First-principles data

thermal-mode ALD Ru on Ru(0001) (precursor: Ru(1,3-CHD)(CO)3, co-reactant: HCHO), doses: 10 Pa for 2 s then 100 Pa for 10 s, with 5 s purges, chd: 1,3-cyclohexadiene by a mean-field microkinetic model on optB88-vdW//rev-vdW-DF2 (worse than guessing on published processes) (remark: this model missed its lab check; the model has no sink for the precursor's carbon, so any that stays limits growth; no growth of Ru, with solid C favoured; that may be false, as this functional puts deposition too far uphill; a gap in growth may be false, as a full layer can jam in the model) → net GPC (Ru, 300 °C) 0.00 atoms/nm², net GPC (Ru, 400 °C) 0.00 atoms/nm²